Calculated properties

Q: What does transition-state theory on r²SCAN+rVV10 give for the reaction [C5H7O2]* + Hf(NMe2)4 → NMe2* + [C5H7O2]Hf(NMe2)3* (Hf(NMe2)4 = tetrakis(dimethylamido)hafnium) at a full inhibitor layer of acetylacetone (enol) (bound by Hacac + OH* → C5H7O2* + H2O; 3.1 per nm²) on amorphous Ta2O5 with 4.7 OH per nm² (1.27 nm² cell, gas at 10 Pa) (remark: not checked against measurements; a product has no bond to the surface, and might desorb; an unconfirmed saddle; one patch of a glass that a learned potential made; other bonds change too; the slab has a lower form; with estimated vibrations)?
A: The log10 of the net rate per site in s⁻¹ at 150 °C, ignoring competing reactions is -18.8, the log10 of the net rate per site in s⁻¹ at 250 °C, ignoring competing reactions is -16.5 and the log10 of the net rate per site in s⁻¹ at 350 °C, ignoring competing reactions is -15.0.

Q: What does transition-state theory on r²SCAN+rVV10 give for the reaction AcOH → C2H3O* + O* + H* (in which further bonds part too; AcOH = acetic acid) on pristine Mo(110) (1.12 nm² surface unit cell, gas-phase pressure of 10 Pa) (remark: this method missed its lab check on sticking probabilities; other bonds change too; the adsorbed molecule has a nearly broken bond)?
A: The log10 of the net rate per site in s⁻¹ at 150 °C, ignoring competing reactions is 4.5, the log10 of the net rate per site in s⁻¹ at 250 °C, ignoring competing reactions is 4.5, the log10 of the net rate per site in s⁻¹ at 350 °C, ignoring competing reactions is 4.4 and the log10 of the net rate per site in s⁻¹ at 450 °C, ignoring competing reactions is 4.4.

Task: estimate the transition-state theory on HSE06-D3(BJ)//r²SCAN+rVV10 result for the reaction O-[C3H9Si]* + MoCl5 → O-MoCl4* + [C3H9Si]Cl at a full inhibitor layer of (dimethylamino)trimethylsilane (bound by SiMe3(NMe2) + H* → SiC3H9* + C2H7N; 2.5 per nm²) on amorphous HfO2 with 6.7 OH per nm² (1.19 nm² cell, gas at 10 Pa) (remark: not checked against measurements; an unconfirmed saddle; one patch of a glass that a learned potential made; other bonds change too; with estimated vibrations).
Answer: log10 of the net rate per site in s⁻¹ at 250 °C, ignoring competing reactions -7.1, log10 of the net rate per site in s⁻¹ at 400 °C, ignoring competing reactions -5.9 and log10 of the net rate per site in s⁻¹ at 550 °C, ignoring competing reactions -5.2

Task: estimate the transition-state theory on rev-vdW-DF2//r²SCAN+rVV10 result for the reaction Ru(tmm)(CO)3 → C7H5O3Ru* + H* (by C-H scission, on the surface's metal atoms; Ru(tmm)(CO)3 = tricarbonyl(trimethylenemethane)ruthenium) on 0.25 ML O(hcp)/Ru(0001) in the (2×2) phase (1.01 nm² surface unit cell, gas-phase pressure of 10 Pa) (remark: this method missed its lab check on sticking probabilities; assumes that the H is carried off).
Answer: log10 of the net rate per site in s⁻¹ at 150 °C, ignoring competing reactions 2.2, log10 of the net rate per site in s⁻¹ at 250 °C, ignoring competing reactions 4.0, log10 of the net rate per site in s⁻¹ at 350 °C, ignoring competing reactions 4.1 and log10 of the net rate per site in s⁻¹ at 450 °C, ignoring competing reactions 4.1

Q: What does transition-state theory on ωB97M-V//r²SCAN+rVV10 give for the reaction Ru(tmm)(CO)3 → Ru(tmm)(CO)2* + CO (Ru(tmm)(CO)3 = tricarbonyl(trimethylenemethane)ruthenium) at a full inhibitor layer of butyltrihydroxysilane (bound by Si(nBu)(OH)3 + NH2* → SiC4H11O3* + NH3; 3.4 per nm²) on amorphous Si3N4 with 4.3 NH2 and 4.3 NH per nm² (1.16 nm² cell, gas at 10 Pa) (remark: not checked against measurements; from a constrained structure, not a true saddle; its edge-sharing tetrahedra may be unusually reactive; one patch of a glass that a learned potential made; the final products' energy is unknown; the slab has a lower form; with estimated vibrations)?
A: The log10 of the net rate per site in s⁻¹ at 150 °C, ignoring competing reactions is -42.1, the log10 of the net rate per site in s⁻¹ at 250 °C, ignoring competing reactions is -34.1 and the log10 of the net rate per site in s⁻¹ at 350 °C, ignoring competing reactions is -28.6.

Q: What does transition-state theory on rev-vdW-DF2//r²SCAN+rVV10 give for the reaction [CHO2]* + MoCl5 → Cl* + [CHO2]MoCl4* at a full inhibitor layer of HCOOH (bound by HCOOH → CHO2* + ½ H2; 5.6 per nm²) on clean TiN(100) surface (1.78 nm² surface unit cell, gas-phase pressure of 10 Pa) (remark: not checked against measurements; each molecule is taken to wait as the bound ion; from a constrained structure, not a true saddle; its electronic state is in doubt; the adsorbed precursor is ionized, so this holds only at about one per cell; the product can fall back, so it assumes a further step that takes 1 s; with estimated vibrations)?
A: The log10 of the net rate per site in s⁻¹ at 250 °C, ignoring competing reactions is -6.1, the log10 of the net rate per site in s⁻¹ at 400 °C, ignoring competing reactions is -8.0 and the log10 of the net rate per site in s⁻¹ at 550 °C, ignoring competing reactions is -9.3.

Task: estimate the transition-state theory on optB88-vdW//r²SCAN+rVV10 result for the reaction O-H* + MoOCl4 → O-MoCl4(OH)* on amorphous Si₂N₂O with surface coverages of 1.7 nm⁻² for NH₂, 3.4 nm⁻² for OH and 3.4 nm⁻² for NH (1.18 nm² surface unit cell, gas-phase pressure of 10 Pa) (remark: r2SCAN+rVV10 missed its lab check on sticking probabilities; a higher saddle may lie on the way; its edge-sharing tetrahedra may be unusually reactive; one patch of a glass that a learned potential made; the product can fall back, so it assumes a further step that takes 1 s; the product is barely a minimum; the slab has a lower form; with estimated vibrations).
Answer: log10 of the net rate per site in s⁻¹ at 150 °C, ignoring competing reactions -8.8, log10 of the net rate per site in s⁻¹ at 250 °C, ignoring competing reactions -9.7, log10 of the net rate per site in s⁻¹ at 350 °C, ignoring competing reactions -10.5 and log10 of the net rate per site in s⁻¹ at 450 °C, ignoring competing reactions -11.0

Task: estimate the transition-state theory on optB88-vdW//r²SCAN+rVV10 result for the reaction O-H* + Ru(EtCp)(NC4H4) → O-Ru(EtCp)* + pyrrole (Ru(EtCp)(NC4H4) = (ethylcyclopentadienyl)(pyrrolyl)ruthenium) on amorphous SiO2 with 4.1 OH per nm² (1.45 nm² cell, gas at 10 Pa) (remark: r2SCAN+rVV10 missed its lab check on sticking probabilities; a lower path may exist; an upper limit; one patch of a glass that a learned potential made; the slab has a lower form).
Answer: log10 of the net rate per site in s⁻¹ at 150 °C, ignoring competing reactions -4.0, log10 of the net rate per site in s⁻¹ at 250 °C, ignoring competing reactions 0.3, log10 of the net rate per site in s⁻¹ at 350 °C, ignoring competing reactions 2.0 and log10 of the net rate per site in s⁻¹ at 450 °C, ignoring competing reactions 2.2